amorphous In-Zn oxide (In:Zn = 2:1), O atom (bonded to 4 In; 3.07 Å from the defect) at interstitial H (charge -1; as a hydroxyl; nearest metals Zn at 2.4 Å, Zn at 2.5 Å, In at 2.7 Å, In at 2.8 Å and In at 3.0 Å) by r2SCAN (remark: not checked against measurements; a learned potential made the glass; metals trap two of the electrons, and in HSE06 such forms are almost never as stable as charge +1; includes a lasting rearrangement of the glass; without the cell's charged background, about 0.2 eV higher per unit of positive charge; with the core hole its sign may differ) -> O 1s binding energy shift in the initial-state approximation, relative to the O mean in the pristine film 0.10 eV, initial-state chemical shift of the O 1s XPS binding energy from the same atom's defect-free value -0.59 eV
indium substituting for hafnium near the interface of amorphous HfO2 on amorphous InGa3Zn2O8, at a depth of 5.7 Å in amorphous HfO2 from interface 2, 7-fold coordinated by O by HSE06 (remark: one site in one model; a metastable level; involves a charge at which the stack's own anions bond to each other; not converged with the cell's size; this method missed its lab check) -> +1/0 trap level above the valence band edge of amorphous InGa3Zn2O8 1.61 eV, separation between the amorphous InGa3Zn2O8 conduction-band edge and the +1/0 trap level, EC − Et 1.25 eV, +1/0 trap level above the valence band edge of amorphous HfO2 1.51 eV, separation between the amorphous HfO2 conduction-band edge and the +1/0 trap level, EC − Et 4.05 eV
amorphous In-Ga-O with In:Ga = 1:1, O atom (neighbours Ga at 1.90 Å (which has 4 O), Ga at 1.96 Å (4 O), In at 2.13 Å (5 O)), pristine, quenched model 8, 1 eV broadening, energies calibrated against the measured ZnO peak by r²SCAN with half a core hole (remark: not checked against measurements; a learned potential made the glass) -> O K-edge absorption cross section at the 1st of 2 peaks 0.97 Mb, O K-edge absorption cross section at the 2nd of 2 peaks 1.46 Mb
unmodified rhodium (111), ordered monolayer of the phosphonic acid C12H27O3P (R-PO(OH)2 → RPO3* + H2, R = dodecyl) by BEEF-vdW on rev-vdW-DF2 geometries (remark: this kind of calculation missed its lab check) -> energetically most favorable coverage on a per-molecule basis (out of 3.22, 4.02 and 4.6) 4.02 molecules/nm²
wurtzite AlN, Os replacing Al, q = +3, S = 1, approx. C3v by DD-PBE0 on HSE06 geometries -> total aluminum spin population 0.14 electrons, total nitrogen spin population 0.69 electrons, total osmium spin population 1.16 electrons
argutite (GeO2), Al replacing Ge adjacent to As replacing Ge, lowest-energy structure taken separately for each charge by DD-r²SCAN (remark: not checked against measurements) -> minimum principal component of the elastic dipole tensor for q = 0 (positive = expansive) -4.4 eV, intermediate principal elastic dipole component, charge 0 (sign convention: positive = expansive) -3.2 eV, largest principal value of the elastic dipole tensor in charge state 0 (positive for lattice expansion) -1.6 eV
hexagonal GaN, Pd replacing Ga, charge -1, spin 1, about Cs symmetry, nucleus: N with 3 Ga at 1.91 Å and 1 Pd at 2.14 Å, 2.14 Å from the atom with the most spin by r²SCAN on HSE06 geometries (remark: in a test radical the isotropic part was over 25% off the all-electron value) -> ¹⁴N isotropic hyperfine coupling constant 19.6 MHz, dipolar hyperfine coupling T of ¹⁴N (A∥ = A_iso + 2T) 5.08 MHz
hydroxylated monoclinic HfO2(-111), with 2.3 terminal OH and 2.3 bridging OH per nm², surface O atom (bonded to H and Hf, and to S of the adsorbate; accepting an H bond from O; 0.1 Å above the adsorbate-free surface's top heavy atom) beside intact adsorbed SF4, coverage 0.76 per nm² by r²SCAN ΔSCF on r²SCAN+rVV10 geometries (remark: its lab check passed, but had no case like this; partly dissociated, with a bond stretched by over 18%; at best metastable, as a reacted form is lower) -> EB(O 1s) (adsorbate-free surface E_vac = 0, calibrated to one experimental line) 537.22 eV, XPS chemical shift of O 1s from the substrate component 2.02 eV, initial-state contribution to the O 1s core-level shift relative to the substrate peak 1.26 eV, final-state contribution to the O 1s core-level shift relative to the substrate peak 0.76 eV
monoclinic ZrO2 in P21/c, Cl replacing O adjacent to Nb replacing Zr, charge 0, spin 1, on the O site with 3 Zr at a mean 2.09 Å, about C1 symmetry, nucleus: Cl with 1 Nb at 2.36 Å, 2 Zr at 2.44 to 2.62 Å and 3 O at 2.65 to 2.71 Å, part of the defect, 2.36 Å from the atom with the most spin by DD-PBE0 on HSE06 geometries -> ³⁵Cl nuclear quadrupole coupling constant e²qQ/h 10.7 MHz, integrated spin magnetization in the atom's Voronoi volume 0.054 electrons
rhombohedral ZnInGaO4 in R3m, Pb replacing Zn, orientationally averaged, ordered configuration, 1×10²⁰ cm⁻³ defects in the +2 charge state, without scattering by free carriers by HSE06 (partly with r²SCAN force constants) + T-matrix and Boltzmann transport (remark: the same calculation in r2SCAN missed its lab check on dopants that give free carriers; the defect's scattering is probably a little low; the real, disordered material conducts heat much less well) -> kL (T = 200 K) 26.0 W m-1 K-1, kL (T = 400 K) 12.8 W m-1 K-1, kL (T = 600 K) 8.65 W m-1 K-1
amorphous In-Zn-O with In:Zn = 5:1, In atom (bonded to 5 O; 2.89 Å from the defect) at interstitial H (charge -1; as H on metal; nearest metals In at 1.9 Å, In at 2.0 Å, Zn at 2.7 Å, In at 2.9 Å and In at 3.5 Å) by LAK on r²SCAN geometries (remark: such values missed their lab check, which had only other elements; a learned potential made the glass; usually not the lowest form at this charge; includes a lasting rearrangement of the glass) -> ¹¹⁵In NMR quadrupolar coupling parameter C_Q 271 MHz
AlCl3 on the Al/Cu-terminated (101) facet of the θ phase of CuAl2 by detailed balance with unit sticking on r²SCAN+rVV10//rev-vdW-DF2 (remark: the same calculation in rev-vdW-DF2 missed its lab check on binding energies) -> log10 k_des(200 °C) in s⁻¹ -2.2, log10 k_des(300 °C) in s⁻¹ 0.9, log10 k_des(400 °C) in s⁻¹ 3.1
HfO2/SiO2 on silicon(001) (model 2), added F atom (bonded to 1 Si at 1.60 Å; 0.7 Å into the amorphous SiO2 from the Si/SiO2 interface at the channel's upper face) at a Si dangling bond (backed by two Si and one O) with added F (charge 0; 0.1 Å into the amorphous SiO2 from the Si/SiO2 interface at the channel's upper face) in a stack by r²SCAN ΔSCF on HSE06 geometries (remark: atoms' shifts narrowly missed their lab check; one small model of the interface) -> Si-VBM-referenced F 1s binding energy Eb with single-line calibration to experiment 685.81 eV
anatase TiO2, Cr replacing Ti, charge +2, spin 1, about Cs symmetry, nucleus: Cr with 6 O at 1.62 to 2.06 Å, part of the defect and with the most spin by HSE06 (remark: transition-metal guests' couplings missed their lab check; a lower, rearranged state exists; the ground state is unsure; the orbital term is left out, and may be large) -> ⁵³Cr hyperfine tensor eigenvalue with the smallest absolute value 2.82 MHz, ⁵³Cr principal hyperfine coupling constant (intermediate in magnitude) 3.14 MHz, ⁵³Cr principal hyperfine coupling constant (largest in magnitude) 45.2 MHz, core spin-polarisation contribution to the ⁵³Cr Fermi contact term 30.8 MHz
Rh(111)/wz-Al0.86Sc0.14N(0001)/Rh(111) heterostructure under short-circuit conditions, 8-cation-plane alloy film, zigzag-chain minority-cation order, Rh (fcc) strained to match, abrupt contacts, single-domain state, planes indexed from the contact P points away from by r²SCAN+rVV10 (remark: not checked against measurements) -> DOS(EF) of cation plane 7 0.0087 per eV per cation, DOS(EF) of cation plane 8 0.025 per eV per cation
3C-SiC in F-43m, Pt on Si's site, 3C polytype, charge -1, spin 3/2, about Td symmetry, nucleus: C with 4 Si at 1.88 to 1.89 Å, 5.66 Å from the atom with the most spin, mean of 4 alike by HSE06 -> ¹³C Fermi contact term a 1.14 MHz, axial component b of the carbon-13 hyperfine tensor (A∥ = a + 2b) 0.07 MHz, integrated spin magnetization in the atom's Voronoi volume 0.001 electrons